transition-state theory on rev-vdW-DF2//r2SCAN+rVV10 predicts that bis(ethylcyclopentadienyl)ruthenium adsorbed on methylated amorphous SiO2 with 2.8 Si-CH3/nm² and 1.4 OH/nm² (model of SiOCH) (1.45 nm² cell, gas at 10 Pa) (remark: not checked against measurements; one patch of a glass that a learned potential made; the slab may have a lower form) has a lg θeq for molecular adsorption at 250 °C, with no reactions considered of -6.7.